Calculations on the (100) surface of epsilon-Ag3Sn (space group Pmmn) (4.8 Å film) with LDA yield a work function of 4.70 eV. With optB88-vdW, we obtain for SnPb3Ge4 (space group I-42m, no. 121) a calculated band gap of 0.00 eV. Calculations on a neutral S vacancy (site 1 of 6) in MgCd3Zn2S6 (space group P3m1) (36-atom cell, from the pure elements) with LDA (remark: doubtful: it includes the strain energy of another functional's geometry) yield a formation energy of 3.96 eV. Calculations on the (110) surface of Sn3Si (space group I-42d) (8.4 Å film) with rev-vdW-DF2 yield a density of states within about 0.2 eV of the Fermi level of 0.423 states/eV per atom. With PBE, we obtain for a (110)-oriented surface of Ta2O5 (space group Cmmm, no. 65) (11.0 Å thick) (remark: doubtful: it includes the strain energy of another functional's geometry) a surface energy of 0.59 J/m2. With HSEsol, we obtain for a (11-20)-oriented surface of NaBeAs (space group P6_3/mmc, no. 194) (7.6 Å thick) an ionization potential of 5.03 eV. Calculations on α-TiNI (space group Pmmn) with PBE+D3(BJ) yield a formation energy of -1.35 eV/atom. Calculations on a 2D sheet of Y2Se3 (space group R-3m, no. 166) (2L) with HSE03 yield an ionization potential of 6.94 eV.